Within DFT (r2SCAN), vanadium incorporated on the Hf sublattice in monoclinic HfO2 (net magnetization 1 μB (q = +2), 0 μB (q = +1)) (remark: the same atoms are lower as another defect; one charge would lose its carrier to a band; the host also self-traps holes; such energies were too low in their lab check) is found to have an optical ionization energy (vertical) for hole detrapping from charge +2 of 0.72 eV. Within HISS, Cr incorporated on the In sublattice in bixbyite In2O3 [Ia-3, No. 206] (In sublattice position coordinated by 6 O atoms, mean separation 2.19 Å, total spin magnetization 1 μB (charge state +2), 2 μB (charge state +1)) (remark: the host also self-traps holes; such values missed their lab check) is found to have an optical ionization energy (vertical) for hole detrapping from charge +2 of 2.10 eV. Within DFT (r2SCAN), Hf on Si's site in β-Si3N4 [P63/m] (net spin 1 μB at charge -1 and 0 μB at charge -2) (remark: such energies were too low in their lab check) is found to have a vertical optical transition energy for electron ionization at q = -2 of 2.10 eV and an Eem^vert (h⁺ capture, initial q = -2) of 2.89 eV. Within HISS, Re incorporated on the Zr sublattice in monoclinic ZrO2 (net magnetization 1 μB (q = -4), 0 μB (q = -5)) (remark: one charge is never the lowest (negative U); an unsure charge correction; such values missed their lab check) is found to have a vertical optical transition energy for electron ionization at q = -5 of 1.32 eV. Co incorporated on the Hf sublattice in ordered Hf0.5Zr0.5O2 [Pc, No. 7] (net magnetization 5 μB (q = 0), 4 μB (q = -1)) was studied in hybrid DFT (HSE06) (remark: the same atoms are lower as another defect; the host also self-traps holes; such energies were too low in their lab check), where its optical ionization energy (vertical) for hole detrapping from charge 0 equals 2.17 eV. A vacancy on the La sublattice in A-type La2O3 (net magnetization 1 μB (q = -2), 0 μB (q = -3)) was studied in hybrid DFT (HSE06) (remark: one charge is never the lowest (negative U); the host also self-traps holes; such energies were too low in their lab check), where its optical ionization energy (vertical) for hole detrapping from charge -2 equals 2.44 eV. Hf incorporated on the Al sublattice in sapphire (Al2O3) (net magnetization 0 μB (q = -1), 1 μB (q = -2)) was studied in DD-r2SCAN (remark: such values missed their lab check), where its vertical optical transition energy for electron ionization at q = -2 equals 2.59 eV and its Eem^vert (h⁺ capture, initial q = -2) equals 7.56 eV. Se on O's site in alpha-quartz SiO2 [P3221] (net spin 1 μB at charge -1 and 0 μB at charge -2, in a metastable form at charge -2) was studied in DD-r2SCAN (remark: one charge is never the lowest (negative U); it has rearranged away from the named sites; such values missed their lab check), where its vertical optical transition energy for electron ionization at q = -2 equals 4.33 eV and its Eem^vert (h⁺ capture, initial q = -2) equals 6.25 eV. Ge at an interstitial site in Si (net magnetization 0 μB (q = 0), 1 μB (q = -1)) was studied in hybrid DFT (HSE06) (remark: one charge would lose its carrier to a band; such energies were too low in their lab check), where its vertical optical transition energy for electron ionization at q = -1 equals 0.05 eV and its Eem^vert (h⁺ capture, initial q = -1) equals 1.09 eV. Within HISS, Te incorporated on the O sublattice in beta-Ga2O3 [C2/m, No. 12] (O sublattice position coordinated by 3 Ga atoms, mean separation 1.91 Å, total spin magnetization 0 μB (charge state +4), 1 μB (charge state +3)) (remark: the same atoms are lower as another defect; a lower electronic state was found; one charge is never the lowest (negative U); an unsure charge correction; such values missed their lab check) is found to have a vertical optical transition energy for electron ionization at q = +3 of 4.96 eV. Within DD-r2SCAN, W incorporated on the In sublattice in InGaZnO4 [P2/m, No. 10] (cation-ordered structure, In site coordinated by 6 O, average distance 2.19 Å, total magnetic moment 1 μB for q = +2 and 2 μB for q = +1) (remark: such values missed their lab check) is found to have a vertical optical transition energy for electron ionization at q = +1 of 2.02 eV and an Eem^vert (h⁺ capture, initial q = +1) of 2.06 eV. Within HISS, interstitial C in 4H-SiC [P63mc] (net spin 2 μB at charge 0 and 1 μB at charge -1, in a metastable form at charge 0) (remark: such values missed their lab check) is found to have a vertical optical transition energy for electron ionization at q = -1 of 2.07 eV and an Eem^vert (h⁺ capture, initial q = -1) of 1.62 eV. Within hybrid DFT (HSE06), In incorporated on the Ga sublattice paired with a vacancy on the N sublattice in GaN (net magnetization 0 μB (q = +1), 1 μB (q = 0)) (remark: such energies were too low in their lab check) is found to have a vertical optical transition energy for electron ionization at q = 0 of 0.85 eV and an Eem^vert (h⁺ capture, initial q = 0) of 2.36 eV. O incorporated on the P sublattice paired with Zn incorporated on the Ga sublattice in GaP (net magnetization 1 μB (q = -1), 0 μB (q = -2)) was studied in hybrid DFT (HSE06) (remark: one charge is never the lowest (negative U); the pair isn't bound at some charges; such energies were too low in their lab check), where its vertical optical transition energy for electron ionization at q = -2 equals 1.56 eV and its Eem^vert (h⁺ capture, initial q = -2) equals 0.70 eV. Within hybrid DFT (HSE06), Ge incorporated on the Al sublattice in AlN (net magnetization 1 μB (q = 0), 0 μB (q = -1)) (remark: one charge is never the lowest (negative U); such energies were too low in their lab check) is found to have a vertical optical transition energy for electron ionization at q = -1 of 2.70 eV and an Eem^vert (h⁺ capture, initial q = -1) of 2.89 eV. Within hybrid DFT (HSE06), Ru on a lattice site in Ge (net magnetization 0 μB (q = 0), 1 μB (q = -1)) (remark: such energies were too low in their lab check) is found to have a vertical optical transition energy for electron ionization at q = -1 of 0.15 eV and an Eem^vert (h⁺ capture, initial q = -1) of 0.64 eV.